Simulation summary

MnSrCl4 (I41/a) / r2SCAN+U+rVV10 / G-modulus: 10 GPa / Young's modulus: 28 GPa